Simulation summary

When a C atom (bonded to O and 2 C, and to O of the surface) of intact adsorbed acetone on surface-hydroxylated m-HfO2(-111) (2.3 OH_t and 2.3 OH_br per nm²) (coverage 0.76 per nm²) is calculated with PBEsol ΔSCF on r2SCAN+rVV10 geometries (remark: its lab check passed, but had no case like this; a bond of the surface opens), the core-level C 1s binding energy (from the vacuum level of the adsorbate-free surface, calibrated to one measured line) is 293.15 eV.
We ran RPBE on a single Cu adatom at a B-type step on Cu(111) with 50% Sn in the edge row, at every other site (remark: the same calculation in r2SCAN+rVV10 missed its lab check on barriers; the adatom is metastable, as it's lower once it enters or rearranges the surface; the added element's arrangement is assumed) and found that its hopping barrier on the upper terrace is 0.079 eV, its hopping barrier along the step's foot is 0.299 eV, its barrier for descending the step by a hop, from its upper edge is 0.506 eV, its Ehrlich-Schwoebel barrier by a hop (descent saddle less terrace saddle) is 0.486 eV, its barrier for descending the step by exchange, from its upper edge is 0.088 eV and its Ehrlich-Schwoebel barrier by exchange (descent saddle less terrace saddle) is 0.068 eV.